First-principles data

Calculations on CaLaY$_{2}$Fe (P4/mmm, no. 123) with r²SCAN yield an average volume of calcium atoms by Bader partitioning of 21.7 Å^3, an average volume of lanthanum atoms by Bader partitioning of 34.4 Å^3, an average volume of yttrium atoms by Bader partitioning of 33.3 Å^3 and an average volume of iron atoms by Bader partitioning of 40.6 Å^3.
Calculations on Sc4InN2S (P-6m2) with r²SCAN yield a real part ε$_{1}$ of the complex permittivity for 633 nm light of 3.4 and an optical dielectric constant (imaginary part, 633 nm) of 9.8.
With r²SCAN, we obtain for CrRuRhGa (F-43m, no. 216) a plasma frequency of 0.28 eV and a square root of the mean-square Fermi velocity of 1.73 ×10⁵ m/s.
With r²SCAN, we obtain for La$_{2}$ScMg$_{6}$ (P6/mmm, no. 191) an unscreened free-electron (Drude) plasma energy of 3.32 eV, a smallest principal Drude plasma energy ħω_p of 2.65 eV, a lowest plasmon energy of 11.35 eV, a plasmonic FOM (−Re ε/Im ε) at 633 nm of 0.60, a solar absorptance α$_{s}$ (opaque) of 33 % and a T$_{vis}$ of a 10 nm film of 26 %.
Calculations on RbBiSeS (R3m, no. 160) with r²SCAN with spin–orbit coupling yield a VB spin splitting of 73 meV, a conduction-band spin splitting of 0.00 meV and a linear spin-splitting coefficient of the conduction band of 0.11 eV Å.
With r²SCAN, we obtain for Fe$_{2}$Co$_{2}$Pt$_{3}$ (Cmmm, no. 65) an ε″ (interband, 3 eV) of 16 and an ε″ (interband, 5 eV) of 6.5.
With r²SCAN+rVV10, we obtain for Ga₂TeSeS (#9) a valence-band separation E$_{v1}$ − E$_{v2}$ of 0.39 eV.
Calculations on Sc$_{5}$Mg$_{2}$ (I4/mmm, no. 139) with r²SCAN yield a density of states at the Fermi energy of 0.45 per eV per atom.